Computed values

Calculations on ordered Cs₀.₅Rb₀.₅PbBi (Imm2) with PET-OMAD-S (machine-learned potential) yield a volume of 38.6 Å³ per atom.
Calculations on Sb_{Te} in Cd₂HgSe₂Te (P3m1) (substituted fraction x = 1/4) with r2SCAN (remark: doubtful: the moment doesn't fit the electron count, so bands are partly filled on this k-mesh) yield a net spin moment of the cell of 0.556 μB and a largest spin moment on one atom of 0.123 μB.
With HSE06, we obtain for MoIr₂Co intermetallic (I4/mmm) a calculated band gap of 0.00 eV.
With vdW-DF-C09, we obtain for the (110) face of Pd₈Sn intermetallic (I4/mmm) (slab thickness = 11.7 Å) a density of states within about 0.2 eV of the Fermi level of 1.082 states/eV per atom.